crystal & symmetry & system & method & remark & electron affinity [eV] \\
\hline
zinc blende ZnPo(110) slab & - & 11.1 Å thick film & optB86b-vdW & - & 4.23 \\
CsCuAs & C2/m & (010) surface, 6.2 Å film & N12 & - & 2.63 \\
K2Li2SnTe4(110) slab & Fmm2 & 13.0 Å thick film & HSE06 hybrid DFT & - & 3.86 \\
BeHg4Te5(010) slab & Cm & 4.5 Å thick film & r2SCAN meta-GGA & - & 3.57 \\
Mg2BrI3 & Pm & two-dimensional crystal, layer number N = 1 & TASK & - & 0.99 \\
TiS2I2 & - & Ti-site Hf (Hf_Ti) in a sheet, 1/8 substitution & TASK & - & 4.83 \\
Ba2MgSO6(110) slab & Fm-3m & 5.5 Å thick film & GGA-PBEsol & - & 3.31 \\
CsVCl6 & C2/m & (010) surface, 13.8 Å film & GGA-PBEsol & - & 6.18 \\
Ba3SiI2(010) slab & Fddd & 6.9 Å thick film & HISS & - & 1.82 \\
monoclinic germanium dioxide(001) slab & - & 9.6 Å thick film & r2SCAN meta-GGA & - & 5.17 \\
RbAu2AsS4 & I222 & (001) surface, 8.6 Å film & r2SCAN meta-GGA & - & 3.82 \\
RhTeBr & P3m1 & two-dimensional crystal, layer number N = 1 & DFT-LDA & doubtful & 3.96 \\
radium telluride & - & (110)-oriented film, approximately 13 Å thick & r2SCAN meta-GGA & - & 2.22 \\
CdSbO2Cl(110) slab & P21/m & 13.2 Å thick film & DFT-LDA & - & 4.27 \\
BaV2F6(11-20) slab & P-31m & 11.0 Å thick film & HISS & not the ground state & 1.58 \\
CsRbY2Se4(11-20) slab & P-6m2 & 10.4 Å thick film & mBEEF & - & 2.03 \\
BaMgSi(010) slab & Pnma & 9.5 Å thick film & rMS-RPBEl & - & 2.27 \\
MgBeZn2Te4(11-20) slab & P3m1 & 4.2 Å thick film & HSE06 hybrid DFT & - & 2.55 \\
InAl5As6(100) slab & C2 & 12.2 Å thick film & EV93 & - & 3.75 \\
RbScS2(11-20) slab & R-3m & 11.4 Å thick film & HSE06 hybrid DFT & - & 1.91 \\
In3AlAs4(11-20) slab & P3m1 & 4.2 Å thick film & optPBE-vdW & - & 3.72 \\
Cs3Cl2Br(11-20) slab & P-3m1 & 9.9 Å thick film & HSE06@PBE & - & 1.12 \\
Hf2S3Se & P-3m1 & sheet, 2 layers & DFT-LDA & - & 5.61 \\
MnAs2F12 & P-1 & two-dimensional crystal, 2L & LDA+U & - & 6.38 \\